DFT results

According to transition-state theory on HSE06-D3(BJ)//r²SCAN+rVV10, the reaction C4H11Si* + H* → C4H10 + H2Si* at a full inhibitor layer of butylsilane (bound by SiH3(nBu) + H* → SiC4H11* + H2; 2.7 per nm²) on a-Al2O3 (7.2 OH/nm²) (1.11 nm² cell) (remark: r2SCAN+rVV10 missed its lab check on layers' densities and losses; one patch of a glass that a learned potential made; the slab has a lower form; with estimated vibrations) has a log10 of the rate constant of the forward reaction in s⁻¹ (250 °C) of -4.1.